Calculations on Sc4Pd2CuZn [R-3m] with DFT (r2SCAN) yield an E_form of -0.62 eV atom⁻¹.